Simulation summary

formula, space group, system, functional, calculated largest energy gap near the Fermi level [eV], calculated energy of the lowest unoccupied state relative to the highest occupied state [eV], observed
cubic Sr3GeO5, No. 215, -, r2SCAN+D3(BJ)-ATM, 2.898, 2.898, -
AgInSe2, R-3m, "Pb substituting for Ag, 1 in 7", MS-B86bl, 0.248, 0.000, "undoped AgInSe2 (chalcopyrite, I-42d): band gap 1.24 eV"